Calculated properties

GGA-PBEsol predicts that Li substituting for Zn in LaZnSi [P63/mmc] (1 in 12) has an energy of substitution of 0.6 eV.

GGA-PBEsol predicts that a neutral Al-on-Cu antisite defect in TiCuAl [P-6m2] (36-atom cell, from the pure elements) has a defect formation energy of -0.4 eV.

HSE predicts that the (101) surface plane of CaCu8As4 [I4/m] (7.1 Å film) (remark: doubtful: it includes the strain energy of another functional's geometry) has a surface energy per unit area of 0.8 J/m^2.

r²SCAN gives BaAl2S2Se2 [Cccm] an a-axis lattice constant of 6.078 Å, a cell length b of 11.28 Å, a c of 11.26 Å, a volumetric mass density of 3.557 g/cc, a ⟨d_NN⟩ of 2.448 Å and an average distance from Ba to its 8 nearest neighbors of 3.350 Å.

PET-OMat-S+D3(BJ) (machine-learned potential) predicts that perovskite cesium calcium hydride [Pm-3m] has a V/N of 19 Å³/atom.

DFT-LDA gives Ca3Cu2Ni2As4 [P-3m1] a density of electronic states g(E) within roughly 0.4 eV on either side of the Fermi level of 0.383 states/eV per atom.

DD-PBE0 predicts that an Au dopant on a Sn site in Sr3Sn2O7 [Cmcm] (1 in 4) (remark: doubtful) has a net μ_spin per cell of 0.500 μB and a largest local magnetic moment (spin contribution) of 0.240 μB.

HISS+SOC gives the (10-10) surface plane of RbLi2SbBr6 [R-3] (7.9 Å film) a calculated electronic band gap of 2.7 eV.

SOGGA gives orthorhombic copper germanate a density of electronic states g(E) within roughly 0.4 eV on either side of the Fermi level of 0.203 states/eV per atom, a near-E_F spin polarization of -42.16 % and a largest local magnetic moment (spin contribution) of 0.601 μB.

GGA-PBEsol gives a neutral Ag vacancy (site 2 of 5) in Ag5Al7 [Pm] (24-atom cell) a density of electronic states g(E) within roughly 0.4 eV on either side of the Fermi level of 0.330 states/eV per atom.

PBEsol0 gives a neutral Se vacancy (site 2 of 2) in CdZn7Se2Te6 [Pmm2] (32-atom cell) a calculated width of the largest electronic gap close to E_F of 2.676 eV and a calculated energy gap between occupied and unoccupied states of 2.676 eV.

r²SCAN gives a neutral missing Hg atom in Cu2HgSnS2Te2 [C2] (32-atom cell, from the pure elements) a defect formation energy of 0.9 eV.

optB88-vdW predicts that the (110) surface of Cr5Ir [P4/mmm] (4.0 Å film) (remark: doubtful: it includes the strain energy of another functional's geometry) has a surface energy per unit area of 3.1 J/m^2.

HSE predicts that the (001) surface plane of MoPd12 [Im-3] (7.3 Å film) has a calculated electronic band gap of 0.0 eV.

HSE predicts that a neutral Li interstitial defect in EuTa2O6 [P4/mmm] (36-atom cell) has a density of electronic states g(E) within roughly 0.4 eV on either side of the Fermi level of 0.094 states/eV per atom, a near-E_F spin polarization of -3.11 %, a net μ_spin per cell of 27.75 μB and a largest local magnetic moment (spin contribution) of 6.872 μB.

DSH gives Hf2PtS6 [P-3m1] a calculated width of the largest electronic gap close to E_F of 1.463 eV and a calculated energy gap between occupied and unoccupied states of 1.463 eV.

r²SCAN predicts that the (110) surface plane of Ru2Co2CuAl5 [P4/mmm] (6.3 Å film) has a WF of 4.8 eV.

DFT-LDA gives Sr substituting for Y in KYIn2Cl6 [R3] (1 in 4) a calculated width of the largest electronic gap close to E_F of 2.568 eV and a calculated energy gap between occupied and unoccupied states of 0.081 eV.

SevenNet-l3i5 (machine-learned potential) predicts that MgYCo2Cu2 [Imm2] has a compression modulus of 114 GPa.

HSE predicts that the (0001) surface of Ti3AsSe3 [P63/m] (8.8 Å film) has a calculated electronic band gap of 0.0 eV.

GGA-PBEsol predicts that the (11-20) surface plane of LaRhGe [P6_3/mmc] (8.5 Å film) has a density of electronic states g(E) within roughly 0.2 eV on either side of the Fermi level of 0.724 states/eV per atom.

PET-MAD-S 1.6+D3(BJ) (machine-learned potential) gives the (0001) surface plane of Na2Li2PbSb2 [R-3m] (8.4 Å film) a surface energy per unit area of 0.4 J/m^2.

GGA-PBEsol predicts that a neutral missing In atom in MnAu7In2Sb2 [I4/mmm] (24-atom cell) (remark: not the ground state) has a density of electronic states g(E) within roughly 0.4 eV on either side of the Fermi level of 0.443 states/eV per atom, a near-E_F spin polarization of -8.88 %, a net μ_spin per cell of 8.906 μB and a largest local magnetic moment (spin contribution) of 4.148 μB.

mBEEF gives orthorhombic mercuric oxide (remark: doubtful: it includes the strain energy of another functional's geometry) a heat of formation of -0.4 eV/atom. In experiments on it, the formation enthalpy is -21.62 kcal/mol, or -0.4688 eV/atom (yellow form).